Q: What does HSE06+D3 give for alpha-HfNBr?
A: The formation energy is -1.82 eV per atom.

Task: estimate the phonons alone in PBEsol, at 300 K result for Ti2SiC MAX phase.
Answer: mean free path of electrons at 300 K 9.9 nm

Q: What does anisotropic Eliashberg theory in r2SCAN give for Os2TcZr3 (Immm, no. 71)?
A: The superconducting temperature by anisotropic Eliashberg theory in r2SCAN is 0.0 K.

Task: estimate the isotropic Eliashberg theory in PBEsol result for Be4ThLaC4 (P4/mmm, no. 123).
Answer: superconducting temperature by isotropic Eliashberg theory 3.9 K

Q: What does r2SCAN+rVV10 give for TaSr2KO5 (Immm, no. 71)?
A: The volume is 15.7 Å³ per atom.

Task: estimate the linear response in PBEsol result for Zr2MoCd (P4/mmm).
Answer: electron-phonon coupling λ 0.57

Q: What does r²SCAN give for Zr2SbP (P63/mmc)?
A: The density is 6.53 g/cm³, the energy above competing phases is -103 meV/atom, the cohesive energy is 5.62 eV/atom and the states at Fermi level is 0.25 per eV per atom.

Task: estimate the r²SCAN result for Zn3AuMg2 (P63/mmc, no. 194).
Answer: volume 16.5 Å³ per atom

Q: What does r2SCAN, averaged at 300 K give for CaCr2Se4 (P2/m)?
A: The mean hole mass is 1.14 mₑ.

Task: estimate the r²SCAN result for NbK2SbO6 (I4/mmm, no. 139) (remark: without LO-TO splitting).
Answer: highest zone-center phonon 864 cm⁻¹

Task: estimate the r²SCAN result for MgTi5As2O16 (Cmmm).
Answer: calculated band gap 2.03 eV

Q: What does r²SCAN give for FeLi3NaH6 (R-3m, no. 166)?
A: The magnetic moment is 0.00 μB per atom.

Q: What does GGA-PBE give for YSrS2 (P4/nmm, no. 129)?
A: The magnetic moment is 0.00 μB per atom.

Q: What does r²SCAN give for BeLiSb (Pnma, no. 62)?
A: The electronic permittivity by r2SCAN is 11.50.

Task: estimate the r²SCAN result for Ru2ErP2 (I4/mmm, no. 139).
Answer: density 9.37 g/cm³, energy above competing phases -22 meV/atom and states at Fermi level 0.35 per eV per atom

Task: estimate the GGA-PBEsol result for Ru2ThSiC (Cmcm, no. 63) (wavelength: 450, thickness: 10).
Answer: least plasma energy over polarisations 2.47 eV, reflectance at 450 nm 53 %, plasmonic quality −ε1/ε2 at 450 nm 0.00, lightness L* 77, redness a* 0.00 and yellowness b* -1

Task: estimate the r2SCAN+rVV10 result for V3K5F20 (C2/m, no. 12).
Answer: volume 14.7 Å³ per atom

Task: estimate the r²SCAN result for YbAg2Si2 (I4/mmm).
Answer: formation energy -0.35 eV per atom

Q: What does r²SCAN give for SnF2 (Fdd2, no. 43)?
A: The electronic permittivity is 3.08, the lowest optical vibration at Γ is 79 cm⁻¹, the highest vibration at Γ, with the longitudinal shift is 455 cm⁻¹ and the mean frequency of the polar vibrations is 124 cm⁻¹.

Q: What does GGA-PBEsol give for Tc3N (P-6m2, no. 187)?
A: The phonon-limited resistivity at 300 K is 15.2 μΩ cm.

Task: estimate the r²SCAN result for GaNiBaNa (Cmcm, no. 63).
Answer: density 3.75 g/cm³, energy above competing phases 34 meV/atom, cohesive energy 2.90 eV/atom and states at Fermi level 0.50 per eV per atom

Task: estimate the r²SCAN result for BeCaPH (P4/nmm, no. 129).
Answer: electron effective mass 0.43 electron masses

Q: What does optB86b-vdW give for GaC2N3 (Cmcm)?
A: The volume is 15.0 Å³ per atom.

Q: What does r2SCAN+rVV10 give for Hg2SrBa2 (I4/mmm, no. 139)?
A: The formation energy is -0.49 eV per atom.

Q: What does r²SCAN give for BeZrSi (P63/mmc, no. 194)?
A: The logarithmic mean energy of the phonons that couple in r2SCAN is 30.1 meV and the product of λ and the phonons' mean square energy in r2SCAN is 169 meV².

Q: What does HSE give for CaP (P-62m, no. 189)?
A: The calculated band gap is 1.00 eV.

Task: estimate the PBEsol, from the optical spectrum result for Li3Ge (Fm-3m) (wavelength: 555, thickness: 10).
Answer: plasma energy of the free electrons 5.96 eV

Task: estimate the r²SCAN result for TaLiOF4 (Pnma, no. 62).
Answer: volume 17.3 Å³ per atom

Task: estimate the vdW-DF3-opt2 result for NaSnTe (P-3m1).
Answer: density 3.98 g/cm³, energy above competing phases 145 meV/atom and states at Fermi level 0.12 per eV per atom

Task: estimate the r²SCAN result for BiAlB2O6 (R-3c, no. 167).
Answer: formation energy -2.47 eV per atom

Task: estimate the r²SCAN result for AlCuLi (Pnma, no. 62) (wavelength: 633, thickness: 10).
Answer: mean absorption of a small sphere in water from 700 to 1350 nm 4.2 μm² per μm³ and mean ε2 of the transitions between bands from 800 to 2500 nm 32.3

Task: estimate the HSE result for ZnTl4Cl6 (R-3c, no. 167).
Answer: calculated band gap 4.13 eV